CdFeMn (Pnma) / HSE06 hybrid DFT / calculated band gap E_g: 0.00 eV
Ni3PdZr2HfSb4 (Pm), (001)-plane biaxial strain: -1.6% / r2SCAN meta-GGA / volume per atom: 19.0 Å³ per atom
V3GeN2 (P63/mmc) / MACE-MPA-0 (machine-learned potential) / bulk modulus B_0: 135 GPa
HgPbSeTe (P3m1) / r2SCAN meta-GGA / ρ_calc: 6.857 g/cc / average distance from each atom to its closest neighbor: 2.841 Å / unit-cell edge length a: 4.415 Å / c-axis length: 8.811 Å / average Hg-site bond length (4 nearest neighbors): 2.745 Å
LaFBr2 (P63/mmc), at the lattice parameters of LaFI2 / DFT-LDA / calculated min. direct gap: 3.662 eV
SnAlTa4 (I422) / DFT (PBEsol) / formation energy per atom: 0.05 eV per atom
C5H5NO (P41212) / HSE06+D3 / calculated min. direct gap: 4.360 eV / orientationally averaged effective hole mass (harmonic average): 4.332 mₑ
Ca3Cu2Cd2P4 (P-3m1) / DFT (PBEsol) / bulk modulus B_0: 72 GPa
IrNa2F6 (P-31m) / SOGGA / net magnetization: 0.11 μB/atom
La4PtCu2Pd (Pmm2) / OFR2 (remark: doubtful: it includes the strain energy of another functional's geometry) / formation energy per atom: -0.59 eV per atom
Zn2Sn2TeSSe2 (P3m1), under an applied pressure of 6 GPa / r2SCAN+rVV10 / unit-cell edge length a: 3.845 Å / c-axis length: 14.99 Å / ρ_calc: 5.932 g/cc / average distance from each atom to its closest neighbor: 2.506 Å / min. Se–1NN distance: 2.654 Å / longest Se bond length in the first coordination shell: 2.666 Å
PbAs (P63/mmc) / HSE06 hybrid DFT / calculated band gap E_g: 0.00 eV